hybrid DFT (HSE06) run on Ba4C9Sr2 (space group C2/m, no. 12) finished: calculated E_g^dir = 0.85 eV, calculated electronic band gap E_g with SOC included = 0.85 eV
r2SCAN+rVV10 run on Bi2S3 (space group R-3m, no. 166), neutral S vacancy, sulfur chemical potential at its upper limit finished: formation energy = 1.76 eV
r2SCAN+rVV10 run on CrCuO4 (space group Cmcm, no. 63) finished: net magnetic moment μ = 0.00 μB per atom
hybrid DFT (HSE06) run on Mo2Te14W5 (space group Ama2, no. 40) finished: calculated energy band gap = 1.48 eV
r2SCAN+rVV10 run on CsAgHfTe3 (space group Cmcm) finished: enthalpy of formation = -0.89 eV/atom
DFT (r2SCAN) run on As3CdLuZn2 (0001) (space group P-3m1, no. 164) finished: γ_surf = 0.17 J m⁻²
DFT (r2SCAN) run on NaAlGeO4 (space group Pna21), (010) surface finished: ionization potential = 5.70 eV
DFT (r2SCAN) run on C3MoTa2 (space group C2/m, no. 12) finished: ρ = 12.57 g/cc, energy relative to competing phases = 100 meV/atom, cohesive energy (E_coh) = 7.81 eV/atom, Fermi-level density of states = 0.42 per eV per atom
r2SCAN+rVV10 run on CsTaSb2 (space group I-42d), (101) surface (remark: may be polar) finished: γ_surf = 0.36 J m⁻²
r2SCAN+rVV10 run on AuCs3I2 (space group Amm2, no. 38) finished: DOS effective mass of electrons m_de = 1.50 m_0, hole DOS mass = 2.70 m_0, smallest splitting between the lowest and next conduction bands near the conduction band minimum = 1.27 eV, minimum directional electron effective mass = 0.32 m_0, energy separation between the CBM and the opposite-spin conduction band edge = 0.00 eV, splitting between the lowest and next conduction bands at the conduction band minimum = 1.41 eV
DFT (r2SCAN) run on CNbTa (space group Pnma, no. 62), neutral C vacancy, carbon chemical potential at its upper limit finished: formation energy = 3.36 eV
r2SCAN+U run on Zn6Ni23FeO30 (space group Cm) finished: closest approach in energy of the top valence band to the next lower band around the VBM = 1.02 eV, absolute VBM offset between spin channels = 1 eV
DFT (r2SCAN) run on Co12Cu2Fe15Ga3 (space group R-3m, no. 166) finished: enthalpy of formation = -0.12 eV/atom
DFT (r2SCAN) run on Sn5Te6 (space group C2/m) finished: volume per atom = 33.0 Å³/atom
hybrid DFT (HSE06) run on Ag2K13P5 (space group P6_3/mmc, no. 194) finished: calculated E_g^dir = 1.17 eV, calculated electronic band gap E_g with SOC included = 1.09 eV
r2SCAN+rVV10 run on AlCLi (space group Pnma, no. 62) finished: ρ = 2.55 g/cc, energy relative to competing phases = -64 meV/atom, cohesive energy (E_coh) = 4.59 eV/atom